## AuCoNbY [Amm2]
LDA results
average DOS within approximately ±0.2 eV of the Fermi level: 0.534 states/eV per atom
avg. Fermi velocity v_F: 3.428 10⁵ m/s

## Ni4SiGe3 [Pm], -2.4% (100) biaxial strain, out-of-plane dimension fixed
LDA results
average DOS within approximately ±0.2 eV of the Fermi level: 0.270 states/eV per atom
E_strain: 17.34 meV per atom
average in-plane normal stress (+ tensile, − compressive): -9.934 GPa

## AgRuNb2 [P4/mmm], in the unit cell of Nb2RuCu
vdW-DF2 results
average DOS within approximately ±0.2 eV of the Fermi level: 0.934 states/eV per atom
avg. Fermi velocity v_F: 2.835 10⁵ m/s

## TiNaNBr [R3m], biaxial ε_∥ = -1%, (11-20) plane
PBE results
average DOS within approximately ±0.2 eV of the Fermi level: 0.338 states/eV per atom
avg. Fermi velocity v_F: 1.839 10⁵ m/s
spin polarization near E_F: 48.40 %
max. atomic spin moment m_s: 1.010 μB

## Ni2HfSi2 [I4/mmm]
MS2 results
average DOS within approximately ±0.2 eV of the Fermi level: 0.517 states/eV per atom

## ZrCe [R-3m]
LDA results
average DOS within approximately ±0.2 eV of the Fermi level: 2.447 states/eV per atom
avg. Fermi velocity v_F: 2.656 10⁵ m/s

## Si2CGe [R3m]
PBE results
average DOS within approximately ±0.2 eV of the Fermi level: 0.127 states/eV per atom

## AlCoRu [Cmcm], biaxial ε_∥ = +2%, (001) plane
PBEsol results
average DOS within approximately ±0.2 eV of the Fermi level: 0.930 states/eV per atom
spin polarization near E_F: -21.05 %
max. atomic spin moment m_s: 1.577 μB
average in-plane normal stress (+ tensile, − compressive): 7.297 GPa

## CuCoNb2 [P4/mmm]
PBEsol results
average DOS within approximately ±0.2 eV of the Fermi level: 0.830 states/eV per atom
avg. Fermi velocity v_F: 3.388 10⁵ m/s
spin polarization near E_F: 6.04 %
max. atomic spin moment m_s: 1.393 μB

## InCd3 [Immm], -1.6% uniaxial strain parallel to [100]
PBEsol results
average DOS within approximately ±0.2 eV of the Fermi level: 0.320 states/eV per atom
avg. Fermi velocity v_F: 12.45 10⁵ m/s
longitudinal stress in uniaxial tension (+) or compression (−): -1.887 GPa

## HfCoPt2Si4 [Pm], on the lattice of HfCoNi2Si4
PBEsol results
average DOS within approximately ±0.2 eV of the Fermi level: 0.393 states/eV per atom

## rock-salt YAs [Fm-3m]
r²SCAN results
average DOS within approximately ±0.2 eV of the Fermi level: 0.077 states/eV per atom
G_H: 57.45 GPa
Hill Young's modulus E_H: 139.7 GPa
elastic modulus C11: 190.1 GPa
elastic modulus C12: 27.67 GPa
elastic modulus C44: 45.44 GPa